First-principles data

When the reaction O-H* + Ti(OiPr)4 → O-Ti(OiPr)3* + iPrOH (first ligand exchange) on hydroxylated monoclinic HfO2(-111), with 2.3 terminal OH, 2.3 bridging OH and 2.3 H2O per nm² (1.31 nm² cell) is calculated with ωB97M-V//r2SCAN+rVV10 (remark: r2SCAN+rVV10 missed its lab check on barriers; a higher saddle may lie on the way; includes a rearrangement after desorption), the ΔE‡_overall, largest rise from any state to a subsequent one, desorption step included is 0.76 eV.

When the etch step (*O)2Si(OH)2 + HF(g) + H2O(g) → (*O)SiF(OH)2 + *OH + H2O(g) (HF breaking the Si-O back bond, with H2O as the proton's relay) on amorphous SiO2 with 4.1 OH per nm² (at a site where one Si atom starts bonded to O at 1.60, O at 1.63, O at 1.64, O at 1.64 Å, 1.45 nm² cell) is calculated with RPBE//r2SCAN+rVV10 (remark: r2SCAN+rVV10 missed its lab check on barriers; a better way to the gas may need less; one patch of a glass that a learned potential made; one site of one small amorphous model; the surface is metastable, as it has a lower form), the max_(i<j) (E_j − E_i) along the reaction path, including desorption is 1.48 eV.